Task: estimate the PBEsol+DMFT result for Mo2Si (I4/mmm).
Answer: largest persistent d-electron local moment in the paramagnet 0.103 μB, largest instantaneous d-electron local moment 1.742 μB and mass enhancement m*/m 1.104

Task: estimate the PBEsol+DMFT result for MoP (Cmcm).
Answer: largest persistent d-electron local moment in the paramagnet 0.091 μB, largest instantaneous d-electron local moment 1.735 μB and mass enhancement m*/m 1.103

Task: estimate the PBEsol+DMFT result for the Ag-Ni-Ga compound AgNi2Ga (P4/mmm).
Answer: largest persistent d-electron local moment in the paramagnet 0.065 μB, largest instantaneous d-electron local moment 0.982 μB and mass enhancement m*/m 1.404

Q: What does PBEsol+DMFT give for barium iron oxide (Ba2FeO3) (Immm)?
A: The largest persistent d-electron local moment in the paramagnet is 3.808 μB and the largest instantaneous d-electron local moment is 3.854 μB.

Task: estimate the PBEsol+DMFT result for the Ni-In compound Ni2In (Fd-3m).
Answer: largest persistent d-electron local moment in the paramagnet 0.181 μB, largest instantaneous d-electron local moment 1.013 μB and mass enhancement m*/m 1.707

Task: estimate the PBEsol+DMFT result for Mg2Ru2O8ClF (Cm).
Answer: largest persistent d-electron local moment in the paramagnet 0.498 μB, largest instantaneous d-electron local moment 1.710 μB and mass enhancement m*/m 1.324

Q: What does PBEsol+DMFT give for the Mg-Nb-Pt compound MgNbPt2 (P4/mmm)?
A: The largest persistent d-electron local moment in the paramagnet is 0.100 μB, the largest instantaneous d-electron local moment is 1.731 μB and the mass enhancement m*/m is 1.073.

Q: What does PBEsol+DMFT give for yttrium ruthenium germanide (YRuGe3) (I4mm)?
A: The largest persistent d-electron local moment in the paramagnet is 0.042 μB, the largest instantaneous d-electron local moment is 1.427 μB and the mass enhancement m*/m is 1.050.

Task: estimate the PBEsol+DMFT result for Hf2CrN3 (Immm) (+0.75% biaxial strain in the (001) plane).
Answer: largest persistent d-electron local moment in the paramagnet 2.447 μB and largest instantaneous d-electron local moment 2.856 μB

Q: What does PBEsol+DMFT give for LaPtNiAl (R3m)?
A: The largest persistent d-electron local moment in the paramagnet is 0.045 μB, the largest instantaneous d-electron local moment is 0.978 μB and the mass enhancement m*/m is 1.091.

Q: What does PBEsol+DMFT give for titanium nickel arsenide (TiNiAs) (P63/mmc) (on the lattice of HfNiAs)?
A: The largest persistent d-electron local moment in the paramagnet is 0.223 μB, the largest instantaneous d-electron local moment is 1.627 μB and the mass enhancement m*/m is 1.286.

Q: What does PBEsol+DMFT give for the Ti-Fe-Ir-Ga compound Ti3FeIrGa3 (P-6)?
A: The largest persistent d-electron local moment in the paramagnet is 0.139 μB, the largest instantaneous d-electron local moment is 1.707 μB and the mass enhancement m*/m is 1.139.